Calculated properties

With r²SCAN, we obtain for the (100) surface of Zr3N4 (Pnma) (ending in ZrN over N, from the bulk band edges) an ionization energy of 4.81 eV. With HSE, we obtain for a (101)-oriented surface of strontium orthoplumbate (Sr2PbO4) (Pbam, orthorhombic) (top layer O, then O, from the bulk band edges) an ionization energy of 5.33 eV. With HSE, we obtain for a PbFCl-type praseodymium oxychloride(103) slab (top layer Cl, then PrO, from the bulk band edges) (remark: 4f levels left out) an ionization energy of 7.14 eV. Calculations on a C24H22Na2O12P4(010) slab (P-1, triclinic) (top layer O (out of CO), then H, from the bulk band edges) with r2SCAN+rVV10 yield an ionization energy of 6.82 eV. Calculations on a (010)-oriented surface of strontium zirconate (SrZrO3) (Cmcm, orthorhombic) (top layer O, then Zr2O2, from the bulk band edges) with HSE yield an ionization energy of 6.50 eV. Calculations on a (010)-oriented surface of Ag3(NO3)2(N3) (Cmc21, orthorhombic) (top layer 2 O, then Ag, from the bulk band edges) with HSE yield an ionization energy of 6.62 eV. Calculations on a MgSn(BO3)2(10-14) slab (R-3, rhombohedral) (top layer 2 O, then MgSnB2O2, from the bulk band edges) with HSE yield an ionization energy of 9.05 eV. With r2SCAN+rVV10, we obtain for a ZnBeTe2(110) slab (Pmn21, orthorhombic) (top layer ZnBeTe2, then ZnBeTe2, from the bulk band edges) an ionization energy of 5.22 eV. Calculations on the (001) surface of CoGa2S4 (I-4) (ending in half a plane of Ga over 2 S, from the bulk band edges) with r²SCAN yield an ionization energy of 6.23 eV. With r²SCAN, we obtain for a wurtzite boron arsenide(10-10) slab (P63mc, hexagonal) (top layer BAs, then BAs, from the bulk band edges) an ionization energy of 4.65 eV. Calculations on a V2Fe3Ge2(10-11) slab (R3m, rhombohedral) (top layer a half layer of Ge, then Fe, V, Fe, Ge and Fe, from the bulk band edges) with HSE yield an ionization energy of 4.96 eV. Calculations on a CuAlTeSe(11-1) slab (Cc, monoclinic) (top layer Cu, then Se, from the bulk band edges) with r²SCAN yield an ionization energy of 5.06 eV. Calculations on the (010) surface of Sr2Mn2O5 (Pbam) (ending in O over Sr, from the bulk band edges) with r2SCAN+U yield an ionization energy of 5.32 eV. Calculations on a C18H12CuKN2O2(011) slab (P-1, triclinic) (top layer H (out of COH), then H (out of CH2), C (out of CuC2NH), CH (out of C4H), C (out of CH2), N, 2 H (out of CH2), 3 C (out of C4H), CuCNH (out of CuC2NH), CH (out of CH2), C, 2 C, CO (out of COH) and C2H, from the bulk band edges) with HSE yield an ionization energy of 4.29 eV. With r²SCAN, we obtain for the (110) surface of BaZrO3 (I4/mcm) (ending in ZrO2 over BaO, from the bulk band edges) an ionization energy of 5.70 eV. With r²SCAN, we obtain for a (001)-oriented surface of copper selenite (CuSeO3) (P-1, triclinic) (top layer a half layer of Cu, then SeO, from the bulk band edges) an ionization energy of 5.84 eV. With HSE, we obtain for the (010) surface of CrSn(PO4)2 (P21/m) (ending in 2 O over CrSnP2O4, from the bulk band edges) an ionization energy of 6.73 eV. With HSE, we obtain for the (0001) surface of ScInS2 (P63/mmc) (ending in half a plane of In over S, from the bulk band edges) an ionization energy of 4.31 eV. With HSE, we obtain for a Nb2Pd3S8(110) slab (Pbam, orthorhombic) (top layer Pd, then S, S and Nb, from the bulk band edges) an ionization energy of 6.01 eV. Calculations on the (110) surface of InGa3As4 (P-43m) (ending in Ga2As2 over InGaAs2, from the bulk band edges) with HSE yield an ionization energy of 5.32 eV. With HSE, we obtain for an YBi(AsO4)2(100) slab (I-4m2, tetragonal) (top layer 2 O, then YBiAs2O4, from the bulk band edges) an ionization energy of 7.90 eV. Calculations on an AgSnF5(100) slab (C2/c, monoclinic) (top layer F, then F and AgSnF, from the bulk band edges) with HSE yield an ionization energy of 8.91 eV. With r²SCAN, we obtain for the (001) surface of Cd2SiO4 (Fddd) (ending in 2 O over Cd2Si, from the bulk band edges) an ionization energy of 7.10 eV. With r²SCAN, we obtain for a (100)-oriented surface of hafnon (hafnium silicate) (top layer O, then HfSiO2, from the bulk band edges) an ionization energy of 8.29 eV. Calculations on a Ge3SeS2(001) slab (P21/m, monoclinic) (top layer S, then Ge, from the bulk band edges) with HSE yield an ionization energy of 5.26 eV. With HSE, we obtain for the (010) surface of Sr2MgN2 (Ibam) (ending in Sr over N, from the bulk band edges) an ionization energy of 2.44 eV. Calculations on a (100)-oriented surface of manganese hexafluorotitanate (MnTiF6) (Fm-3m, cubic) (top layer F, then MnTiF4, from the bulk band edges) with HSE yield an ionization energy of 8.48 eV. With HSE, we obtain for a Zr3TiO8(001) slab (I-42m, tetragonal) (top layer 2 O, then 2 Zr, from the bulk band edges) an ionization energy of 8.71 eV. Calculations on an Ag2InGaS4(101) slab (I-4, tetragonal) (top layer Ag, then S, from the bulk band edges) with HSE yield an ionization energy of 6.28 eV. With r²SCAN, we obtain for a yavapaiite-type SrGe(PO4)2(11-2) slab (C2/m, monoclinic) (top layer O, then O and 2 O, from the bulk band edges) an ionization energy of 8.22 eV. Calculations on the (001) surface of CHKN2 (P212121) (ending in H over CNH, from the bulk band edges) with HSE yield an ionization energy of 5.55 eV. With r2SCAN+rVV10, we obtain for a Cs3AsSe4(011) slab (Pnma, orthorhombic) (top layer a half layer of Se, then Se, from the bulk band edges) an ionization energy of 5.12 eV.